interface between beryllium and amorphous silica by r²SCAN (remark: a learned potential made the glass) → Φ$_{m}$,eff 3.776 eV, electrode work function (WF) after interface cleavage 4.363 eV